r2SCAN+SOC predicts that the (100) facet of MgNb<sub>2</sub>Ir<sub>2</sub> in P4/mbm (3.8 Å film) has a surface energy of 2.40 J/m².

TPSS predicts that Sc2In2Ga3N7 in Cm has a m<sub>e</sub>* of 0.17 mₑ.

PET-OMAD-S (machine-learned potential) gives Mg<sub>2</sub>HfGa<sub>5</sub> in I4/mmm a ΔE<sub>f</sub> of -0.25 eV atom⁻¹.

GGA-PBEsol predicts that a (11-20) surface slab of TiZnGa (about 8 Å thick, with Pb for the outermost Ga) has a mean nearest-neighbour distance of 2.586 Å, a z<sub>max</sub> − z<sub>min</sub> of the atomic positions of 7.324 Å and a nearest-neighbor distance between a substituted site and the rest of the film of 2.678 Å.

r²SCAN predicts that the (100) surface of TaNbC2 in P4/nmm (4.7 Å film) has a surface energy of 3.50 J/m².

r2SCAN-L predicts that Ir<sub>4</sub>Mg<sub>2</sub>CdSi in Fmm2 has an electronic density of states near the Fermi level (within about 0.4 eV) of 0.386 states/eV per atom.

vdW-DF2 gives Mg<sub>5</sub>GaSn in P4/mmm (remark: doubtful) an electronic density of states near the Fermi level (within about 0.4 eV) of 0.284 states/eV per atom.

PET-MAD-S 1.6 (machine-learned potential) predicts that Zr<sub>Hf</sub> (site 3 of 3) in Hf<sub>3</sub>NbMo<sub>2</sub>N<sub>6</sub> in R3 (1 in 12) has an energy of substitution of 0.08 eV.

GGA-PBEsol predicts that the (100) facet of MnNi<sub>4</sub>Ge in C2/m (7.5 Å film) has an electronic density of states near the Fermi level (within about 0.2 eV) of 0.915 states/eV per atom, a spin polarization P close to the Fermi level of 2.40 % and a maximum site-projected spin moment of 2.934 μB.

HSE gives Ga<sub>i</sub>[0] in In<sub>2</sub>Ga<sub>3</sub>N<sub>5</sub> in I-4m2 (50-atom cell, from the pure elements) (remark: doubtful: it includes the strain energy of another functional's geometry) a formation enthalpy of 6.03 eV.

HSE gives the (11-20) facet of HgIn<sub>4</sub>As<sub>4</sub>Se in R3m (4.3 Å film) an ionisation energy of 5.66 eV.

optB88-vdW predicts that the (100) facet of TiPd<sub>7</sub> in I4/mmm (9.7 Å film) has a workfunction of 4.86 eV.

HSE gives a (001) surface slab of Mg<sub>5</sub>TiIr<sub>6</sub> (about 13 Å thick ({110} on the underlying cubic axes), with Cd for the outermost Mg) a calculated band gap of 0.00 eV.

GGA-PBEsol gives the (10-10) facet of IrNi<sub>5</sub> in P-62m (11.3 Å film) a mean nearest-neighbour distance of 2.432 Å, a film thickness t from the outermost nuclear positions of 9.795 Å and a smallest interatomic separation of 2.398 Å.

GGA-PBEsol predicts that Va<sub>O</sub>[0] (site 1 of 4) in Ba<sub>3</sub>TaSn<sub>2</sub>O<sub>9</sub> in P2/m (30-atom cell, from the pure elements) has a formation enthalpy of 2.49 eV.

BEEF-vdW gives SnGe<sub>6</sub>Si in Cm an electronic density of states near the Fermi level (within about 0.4 eV) of 0.059 states/eV per atom.